Formula, Space group, Case, Method, Ce–N nearest-neighbour bond length for charge +1 [angstrom], off-centre displacement of the Ce atom at charge +1 [angstrom], Ce–N nearest-neighbour bond length for charge 0 [angstrom], off-centre displacement of the Ce atom at charge 0 [angstrom], Ce–N nearest-neighbour bond length for charge -3 [angstrom], off-centre displacement of the Ce atom at charge -3 [angstrom]
YAl₃N₄, Cm, "Ce substitutional on Al (CeAl), an ordered alloy, on the 2a site with 4 N neighbours at a mean 1.96 Å", HSE06, 2.17, 0.03, 2.29, 0.04, 2.29, 0.18